First-principles data

monoclinic F2 O1 Se1 (P2₁/m, No. 11) (P = 4 GPa) was studied in PBEsol+D3 (remark: without LO-TO splitting), where its ω_max(Γ) equals 929 cm^-1.